Compound & Functional & Energy difference ΔE relative to the diamond-type (A4) structure [meV per atom] \\
\hline
Si-XII & PBEsol & 115.3 \\